DFT results

Task: estimate the HSE06 on r²SCAN geometries result for an O atom (bonded to 4 Zn at 1.92 to 2.20 Å) in amorphous Ga-Zn oxide (Ga:Zn = 1:5) (defect-free, quenched sample 2) (remark: such values missed their lab check; a learned potential made the glass).
Answer: ¹⁷O C_Q -2.80 MHz